V3CP (Cmcm), dilute Si solute by r2SCAN meta-GGA (remark: it replaces P) => ΔH_sol at saturation 0.15 eV, volume change of the host lattice 1.5 Å³ per solute atom